DFT results

| Crystal | Symmetry | Case | Method | Remark | Substitutional energy [eV] |
|---|---|---|---|---|---|
| LaPdAl11 | C2/m | Co substituting for Pd, 1 in 4 | DFT-PBEsol | - | 0.6 |
| MgYAu2Zn2 | P-3m1 | Zn-site Ga, site fraction 1/12 | DFT-HSE06 | - | -0.3 |
| BaAu12 | C2/m | Au-site Cd (site 2 of 3), site fraction 1/24 | PET-MAD-S 1.6 (machine-learned potential) | - | -0.5 |
| PtAgCu2 | I4/mmm | Ni substituting for Cu, 1 in 16 | DFT-PBEsol | - | 0.4 |
| Pd7BiAs2 | Fmmm | Au substituting for Pd (4-fold site), 1 in 21 | DFT-r2SCAN | - | 1.2 |
| orthorhombic copper germanium selenide | Imm2 | Se-site As (next to 3 Cu and 1 Ge), site fraction 1/15 | DFT-HSE06 | doubtful: it includes the strain energy of another functional's geometry | 1.3 |
| ZrInTe | P4/nmm | Te-site I, site fraction 1/8 | DFT-PBEsol | - | 0.3 |
| CaPd2Au4 | I4/mmm | Zn substituting for Pd, 1 in 8 | PET-OMat-S (machine-learned potential) | - | -0.5 |